Computed values

## CaO₆Sr₂W in P2₁/c, Sr-site La
r2SCAN with HSE06 band edges results
remark: further charges may be stable
0–0 transition energy for hole capture starting from charge state 0: 3.87 eV
Franck–Condon shift for hole capture at charge 0: 0.92 eV
average phonon energy for hole capture in charge state 0: 77 meV
Huang–Rhys factor S (lower bound, hole capture, q = 0): 11.9
classical energy barrier for hole capture by multiphonon emission at charge 0: 2.35 eV
vertical emission energy for radiative hole capture by the 0 state: 2.94 eV

## m-hafnium oxide, H–F defect pair (Hᵢ–Fᵢ)
r²SCAN results
remark: F_i–H_i can rearrange into a lower defect; the host may rearrange around F_i(0); F_i can rearrange into a lower defect
binding energy E_b for Fᵢ⁰ + Hᵢ⁺¹ → (Fᵢ-Hᵢ)⁺¹ (positive means attraction): 0.39 eV

## α-zinc pyrovanadate, O-site N, Wyckoff position 8f (0.22, 0.27, 0.36)
r2SCAN with HSE06 band edges results
FWHM at room temperature of the luminescence from electron capture by a centre of charge 0: 0.63 eV

## AsCd₂Na₃O₆ in C2/m, O monovacancy, crystallographic site 4i, (x, y, z) = (0.29, 0, 0.7)
r2SCAN with HSE06 band edges results
remark: further charges may be stable
double donor level (+2/+1) above E_v: 1.86 eV
double donor level (+2/+1) below E_c: 1.11 eV
donor level (+1/0) above E_v: 1.94 eV
donor level (+1/0) below E_c: 1.03 eV

## chalcopyrite AlAs₂In, Al monovacancy
HSE results
remark: further charges may be stable
transition level (+1/-2) above E_v: 0.95 eV
transition level (+1/-2) below E_c: 0.69 eV
triple acceptor level (-2/-3) above E_v: 1.17 eV
triple acceptor level (-2/-3) below E_c: 0.47 eV

## (1 0 0) Mg₂O₈Ti₃ surface in C2/m, Mg-terminated, with 4 O beneath
r²SCAN results
surface formation energy: 0.87 J/m^2

## (11-20) rhombohedral barium bismuthate surface, O-terminated, with O and O beneath
r²SCAN results
Δz of surface O (positive away from the slab center): -0.51 Å

## CdMgTe₂ in Pmn2₁, native Te interstitial
r2SCAN+rVV10 with HSE06 band edges results
remark: further charges may be stable
ZPL position for electron capture by a center of charge +1: 2.09 eV
relaxation energy E_rel (electron capture, initial charge +1): 0.24 eV
⟨ħω⟩ (e⁻ capture, initial q = +1): 22 meV
lower bound on the Huang–Rhys factor S for electron capture in charge state +1: 11.0
classical ΔE_b for nonradiative electron capture at charge +1: 3.56 eV
PL peak position for radiative electron capture by the +1 charge state: 1.85 eV

## AlB2-type MnB2 in P6/mmm, (10-10) surface, ending in half a plane of Mn over B
r²SCAN results
Δz of surface Mn (positive away from the slab center): -0.24 Å

## (0001) Al₂Ge₂Yb surface in P-3m1, Al-terminated, with Ge beneath
r²SCAN results
half the trace of the surface stress tensor (tensile positive): 0.5 N/m

## CdMg₂Se₄Zn in I-42m, Zn-site Li
r2SCAN+rVV10 with HSE06 band edges results
ZPL position for electron capture by a center of charge 0: 2.10 eV
relaxation energy E_rel (electron capture, initial charge 0): 0.59 eV
⟨ħω⟩ (e⁻ capture, initial q = 0): 26 meV
lower bound on the Huang–Rhys factor S for electron capture in charge state 0: 22.8
classical ΔE_b for nonradiative electron capture at charge 0: 0.97 eV
PL peak position for radiative electron capture by the 0 charge state: 1.51 eV

## Mn₃Pd₅ in Cmmm, Si at infinite dilution
r²SCAN results
remark: it replaces Mn
dissolution enthalpy under solute-saturated conditions: 0.15 eV
ΔV: -3.5 Å³ per solute atom